{"compound": "orthorhombic CsRb2MgBr5", "space_group": "Immm", "system": "(100) surface plane, t_film = 10.5 Å", "method": "DFT-PBEsol", "surface energy γ [J/m2]": 0.2}